formula & system & theory & remark & energy change from the isolated neutral dangling bond and gaseous NH₃ to the final state [eV] \\
\hline
arsenic dangling bond backed by one indium and two gallium atoms in the vicinity of the Al₂O₃/In₀.₅Ga₀.₅As(110) interface & 1.0 Å into the In0.5Ga0.5As from interface 1, the upper (110) face of In0.5Ga0.5As against Al2O3, total charge 0, reaction: As• + NH3 → As-NH2 + H & r2SCAN & one path at one site in one model; the released atom ends up bonded, not free; an end point may not be fully relaxed; not checked against measurements & 1.07 \\
a Si dangling bond (backed by three O) near the interface of SiO2 on Si0.75Ge0.25(001) strained to Si & 3.6 Å into the amorphous SiO2 from interface 2, total charge 0, reaction: Si• + NH3 → Si-NH2 + H & r²SCAN+rVV10 & one path at one site in one model; the bonds that change differ from those named; an end point may not be fully relaxed; the products have a lower arrangement; not checked against measurements & -0.43 \\